Formula	Symmetry	System	Functional	Remark	Result
MoP	P-6m2, No. 187	decohesion between adjacent (0001) planes, isostructural with WC, separated along a stepped surface, in-plane cell edges 3.24 and 5.60 Å	PBEsol on rescaled r2SCAN geometries	not checked against measurements	relaxed work of separation W_sep for the lowest-energy structure found with r2SCAN (both surfaces combined) 5.51 J m-2
H-passivated GaN(0001), except at the reaction site	-	reaction OH* + H* → O* + H2(g) (elimination from an adsorbed fragment; the group's H leaves with the other site's H) at two neighbouring top atoms (Ga-OH and Ga-H), 3/4 ML H, 1.05 nm² supercell	transition-state theory on HSE06-D3(BJ)//r2SCAN+rVV10	not checked against measurements; the surface rearranged as it relaxed	log₁₀ of the first-order rate constant for barrier crossing at 700 °C, in s⁻¹ 4.4; log₁₀ of the first-order rate constant for barrier crossing at 900 °C, in s⁻¹ 5.7; log₁₀ of the first-order rate constant for barrier crossing at 1100 °C, in s⁻¹ 6.6
gaseous CCl4⁻	-	doublet, much stretched, anion of: carbon tetrachloride	ωB97X-D3(BJ)	-	C-Cl distance (min.) 1.741 Å
solid Zn(C10H18NO)2 (C10H18NO has SMILES CCC(CC)N=C(C)C=C(C)[O-])	-	crystalline molecular solid, P21/c symmetry, primitive-cell Z = 4	r2SCAN-D4//rev-vdW-DF2	the same calculation in rev-vdW-DF2 missed its lab check on differences between like compounds	electronic sublimation energy (no vibrational corrections) 124.8 kJ mol⁻¹; ΔH_subl at 298 K (est., static energy less 2RT) 119.8 kJ mol⁻¹; D4 contribution to ΔE_sub (static) 85.8 kJ mol⁻¹
adsorbate-free Mo(110) surface	-	ordered monolayer of the thiol C6H6S (R-SH → RS* + ½ H2, R = phenyl), 4.77 molecules/nm², 2 per cell	rev-vdW-DF2	this kind of calculation missed its lab check	SAM thickness (uncoated surface's top atom to molecules' top atom, H atoms excluded) 6.3 Å
gaseous SiEt4	-	name: tetraethylsilane	ωB97X-D3(BJ)	-	center–ligand internuclear distance R(Si–C) 1.881 Å; smallest ∠(C–Si–C) 108 degrees; largest C–Si–C bond angle 110 degrees
a free-standing (011) film of 8 cation layers cut from polar orthorhombic (Pca21) Hf0.5Zr0.5O2	-	polar axis c, Hf and Zr in alternate planes, with 4 H2O taken up on each face per 37 Å² cell	r2SCAN+rVV10	not checked against measurements; includes the effect of the field from its faces' net charge	surface excess energy per unit area relative to the parent crystal and gaseous H2O at 0 K, averaged over both sides -0.307 J m-2; relative energy (references: bulk monoclinic P21/c and free H2O, 0 K) -51.1 meV per cation
WO2F on Si-terminated tetragonal WSi2(112)	-	-	optB88-vdW//rev-vdW-DF2	the same calculation in rev-vdW-DF2 missed its lab check	surface binding energy of the adsorbate, Eb (negative if bound) -4.54 eV; reaction energy to form it from solid tungsten and gaseous HF, H2O and H2 -3.12 eV
orthorhombic Hf0.5Zr0.5O2 slab between the (111) surfaces of two TiN electrodes, with a further 5.6 O atoms per square nanometre	-	O atom (bonded to 1 Al at 2.14 Å, 2 Ti at 2.19 to 2.42 Å and 2 Hf at 2.20 to 2.32 Å; bonded to the added Al; 1.4 Å outside the electrode's outer plane that the polarization points towards) at Al on Ti's site (in the electrode's outer plane that the polarization points towards) in a stack	r2SCAN ΔSCF	atoms' shifts narrowly missed their lab check; one small model of the interface; the oxide has a head-to-head domain wall; the oxide's binding energies are probably too high	EB(O 1s) relative to EF, calibrated to one measured peak 531.91 eV
diamond cubic Si	-	interstitial fluorine neighboring zinc at a substitutional site (F_i–Zn_Si), charge state -1, C1 symmetry	r²SCAN	-	d(F–Si) at the defect (64-atom host supercell, 1 k-point) 1.635 Å; total magnetic moment (spin contribution) 0 μB
gas-phase ion-pair formation e⁻ + SiMe3(OtBu) → SiMe2(OtBu)⁺ + CH3⁻ + e⁻	-	-	B2GP-PLYP-D3(BJ)//ωB97X-D3(BJ)	not checked against measurements	0 K thermochemical threshold energy 9.58 eV
Cu atom occupying an W site in amorphous Ni55W45	-	averaged over sites	r²SCAN	not checked against measurements; a learned potential made the glass; only 1 site gave a value	energy of substitution with Cu and W chemical potentials taken from the bulk elements 0.70 eV
amorphous InGaZnO_x (In/Ga/Zn molar ratio 2/1/2)	-	In atom (bonded to 6 O at 2.09 to 2.28 Å), pristine structure from quench run 3	LAK on r2SCAN geometries	such values missed their lab check, which had only other elements; a learned potential made the glass	¹¹⁵In quadrupolar coupling constant C_Q -100 MHz
dissociation of adsorbed CH3C(O)CHC(CH)O into CH3C(O)CHC(C)O* and H* on Si-terminated CoSi2(111)	-	-	harmonic transition-state theory on optB88-vdW//rev-vdW-DF2	the same calculation in rev-vdW-DF2 missed its lab check on barriers; the surface itself rearranges	log10(kf/s⁻¹) at 200 °C 4.2; log10(kf/s⁻¹) at 300 °C 5.8; log10(kf/s⁻¹) at 400 °C 6.9; log10 of the reverse reaction rate per site in s⁻¹ at unit coverages and 300 °C 7.0
clean GaP(110)	-	reaction Mg(C5H5)2(g) → MgC5H5* + C5H5* (dissociative adsorption; MgC5H5 goes to the P atom and C5H5 to the Ga atom) at two bonded surface atoms (bare Ga and bare P), 1.25 nm² cell	ωB97M-V//r2SCAN+rVV10	r2SCAN+rVV10 missed its lab check on barriers; the saddle covers only part of the step	forward reaction barrier from the adsorbed state 1.29 eV; ΔETS with reactants at infinite separation as reference 0.01 eV; barrier for the reverse reaction 0.70 eV; effective energy barrier (largest climb from any state to any later state on the path) 1.29 eV
InGaZnO4 (amorphous, low density, 5.53 g/cm³)	-	Zn atom (bonded to 4 O; 2.93 Å from the defect) at an O vacancy holding two H (charge 0; as two H on metals; the missing O was bonded to 1 In and 2 Ga; nearest metals Ga at 1.6 Å, In at 2.2 Å, Ga at 2.5 Å, Zn at 2.9 Å and Ga at 3.6 Å)	r²SCAN	such values missed their lab check; a learned potential made the glass; the sign means little, as η is near 1	⁶⁷Zn NMR quadrupolar coupling parameter C_Q -12.7 MHz; electric field gradient asymmetry parameter 1
the first transition state in the aqueous cleavage of the Si-N bond of Si(NH2)3-NHCH3 (a cluster model of SiCN) by water (helped by H3PO4)	-	3 further explicit waters, etchant at 1 mol/L, associative path; at this point: Si-O forms	B3LYP-D4/C-PCM	-	Si-N bond distance (bond to the leaving group) 1.897 Å; unsigned wavenumber of the imaginary mode 126 cm-1; silicon–oxygen separation along the forming bond 2.409 Å; angle between the forming bond and the leaving-group bond 167 degrees
gas-phase dissociative electron attachment e⁻ + HNEtMe → CH2NHMe⁻ + CH3	-	parent molecule: ethylmethylamine	PBE0-D3(BJ)//ωB97X-D3(BJ)	not checked against measurements	0 K thermochemical threshold energy 3.99 eV
gas-phase ligand exchange Hf(N(CH3)2)4 + BH3 → HfH(N(CH3)2)3 + BH2N(CH3)2	-	-	PBE0-D3(BJ)//ωB97X-D3(BJ)	not checked against measurements	TS enthalpy at 298 K relative to separated reactants (singlet pathway, step 2 of 2) -125.2 kJ mol⁻¹
TiN	Fm-3m, No. 225	self-supporting film (orientation (100), thickness 1.48 nm), number of atomic layers N = 7	PBEsol on rescaled r2SCAN geometries	this method missed its lab check on elements' work functions	Φ 2.93 eV
rutile TiO2 with 1 Y for Ti and 1 interstitial Li in 8 formula units	-	lowest arrangement found, stress-free, space group P1, the ideal rutile cell's axes a ≤ b	r2SCAN+rVV10	not checked against measurements; undoped rutile TiO2 comes out much too soft; includes local shifts around the defects	polar displacement parallel to a averaged over titanium sites 0.041 Å; mean Ti polar displacement ⟨ub⟩ 0.057 Å; avg. Ti polar shift ∥ c 0.020 Å
amorphous InGaZnO_x (In/Ga/Zn molar ratio 2/2/1)	-	O atom (bonded to 1 In and 2 Ga at 1.84 to 2.11 Å), pristine structure from quench run 4	HSE06 on r2SCAN geometries	such values missed their lab check; a learned potential made the glass	oxygen-17 quadrupolar coupling C_Q 6.89 MHz
aqueous-phase reaction of H2O with Si(SiH3)(OH)2-SiH3 (Si cluster model) that breaks the Si-Si bond	-	direct mechanism in pure water, no adduct, 3 extra explicit H2O	r2SCAN-D4/SMD//B3LYP-D4	this method missed its lab check	Gibbs energy of activation at 25 °C taken as the largest increase from the reactants or any preceding minimum 78.1 kJ mol⁻¹; base-10 logarithm of the per-bond Eyring rate (s⁻¹) in neat water at 25 °C -0.9
bare monoclinic WO3(001)	-	ordered monolayer of the alcohol C8H18O (R-OH → RO* + H*, R = octyl, H* on a surface anion)	r2SCAN+rVV10 on rev-vdW-DF2 geometries	not checked against measurements; a small difference, which magnifies errors; at one density or more, protons moved, so the layer isn't quite the equation's product	reaction energy per additional molecule as coverage goes from 1.84 to 3.69 nm⁻² (negative if favourable) -1.9 eV